Formula & Space group & Case & Functional & Remark & Electron effective mass [m_0] \\
\hline
GaAlAs2 & #8 & ε_[100] = -0.8%, uniaxial & TPSS & doubtful & 0.09 \\
SnGe3Se4 & - & ultrathin sheet, biaxially strained in plane by -0.8% & PBE & - & 0.19 \\